monoclinic VFe<sub>2</sub>O<sub>5</sub> (C2/c, #15) | r²SCANh | band gap by r2SCANh 0.75 eV
monoclinic TiMnBr<sub>5</sub> (C2/m, #12) | r²SCANh | band gap by r2SCANh 2.14 eV | excess of the least direct gap over the band gap by r2SCANh 0.06 eV
CrMoO4 (I41md) | r²SCANh | band gap by r2SCANh 1.26 eV | excess of the least direct gap over the band gap by r2SCANh 0.28 eV
tetragonal V<sub>2</sub>MnO<sub>4</sub> (I4<sub>1</sub>/a, #88) | r²SCANh | band gap by r2SCANh 2.08 eV | excess of the least direct gap over the band gap by r2SCANh 0.02 eV
tetragonal VMnCs<sub>2</sub>O<sub>4</sub> (I-4, #82) | r²SCANh | band gap by r2SCANh 1.67 eV | excess of the least direct gap over the band gap by r2SCANh 0.25 eV
Al<sub>2</sub>MnO<sub>4</sub> spinel | r²SCANh | band gap by r2SCANh 4.26 eV | excess of the least direct gap over the band gap by r2SCANh 0.00 eV
rhombohedral Ag<sub>4</sub>Y<sub>4</sub>O<sub>9</sub> (R3m, #160) | r²SCANh | band gap by r2SCANh 1.09 eV | excess of the least direct gap over the band gap by r2SCANh 0.08 eV
SrCrTeO6 (C2) | r²SCANh | band gap by r2SCANh 2.18 eV | excess of the least direct gap over the band gap by r2SCANh 0.00 eV
CrMnAs (R-3m) | r²SCANh | band gap by r2SCANh 0.98 eV | excess of the least direct gap over the band gap by r2SCANh 0.16 eV
ZnV2O4 (Fd-3m) | r²SCANh | band gap by r2SCANh 1.97 eV | excess of the least direct gap over the band gap by r2SCANh 0.12 eV
orthorhombic MoFeY<sub>2</sub>O<sub>7</sub> (Imma, #74) | r²SCANh | band gap by r2SCANh 1.28 eV | excess of the least direct gap over the band gap by r2SCANh 0.20 eV
hexagonal CoBaO<sub>3</sub> | r²SCANh | band gap by r2SCANh 1.77 eV | excess of the least direct gap over the band gap by r2SCANh 0.17 eV